- orthorhombic CdNa$_{2}$O$_{2}$ in No. 62: r²SCAN magnetic moment 0.00 μB per atom
- rhombohedral Mn$_{2}$PbGeO$_{6}$ in No. 146: r2SCAN+rVV10 magnetic moment 0.00 μB per atom